Simulation summary

Ba₃FeTa₂O₉ (P3̄m1, no. 164), ε_biax = +1.5% in the (0001) plane | PBEsol | net spin moment 0.27 μ_B/atom